Computed values

crystal & space group & case & method & remark & substitution energy E$_{sub}$ [eV] \\
\hline
As$_{2}$RhSi$_{3}$ & #1 & Ir at the Rh position (site 1 of 2), 1 in 6 & hybrid DFT (HSE06) & doubtful: it includes the strain energy of another functional's geometry & 0.05 \\
Na$_{2}$PSe$_{3}$ & #64 & S at the P position, 1 in 4 & WC & doubtful: it includes the strain energy of another functional's geometry & 1.98 \\
Sr2SnO4 & Cmce & Cu substituting for Sn, 1 in 4 & SevenNet-0 (machine-learned potential) & - & 4.78 \\
SiTe2 & - & Sb substituting for Si in a sheet, 1 in 8 & TM & doubtful: it includes the strain energy of another functional's geometry & 1.02 \\
tungsten digermanide & #139 & Re at the W position, 1 in 9 & DFT (PBEsol) & - & 0.22 \\
ordered GaTe$_{0.25}$S$_{0.75}$ & #8 & P at the S position (site 1 of 3), 1 in 12 & vdW-DF3-opt1 & doubtful: it includes the strain energy of another functional's geometry & 1.54 \\
BaPd$_{6}$Sb$_{4}$ & #187 & Ge at the Sb position (9-fold site), 1 in 12 & r²SCAN-L & doubtful: it includes the strain energy of another functional's geometry & 0.15 \\
Ag$_{2}$S$_{6}$SbV$_{3}$ & #157 & Cl at the S position (3-fold site), 1 in 18 & r²SCAN+SOC & - & -0.09 \\
monoclinic indium vanadate & #12 & Au at the In position (site 1 of 2), 1 in 4 & DFT (r2SCAN) & - & 5.99 \\
Ba3FeN3 & P63/m & Cl substituting for N, 1 in 12 & MACE-MPA-0 (machine-learned potential) & - & -1.10 \\
Nb3S4 & P63/m & Li substituting for Nb, 1 in 12 & DFT (r2SCAN) & - & 0.29 \\
Mn$_{4}$TiW & #216 & Mg at the Ti position, 1 in 4 & mBEEF & doubtful: it includes the strain energy of another functional's geometry & 1.38 \\